Computed values

| crystal | symmetry | method | electron band mass [m0] |
|---|---|---|---|
| Ba4Pb2BiAsSb2 | Pm | HSE | 0.22 |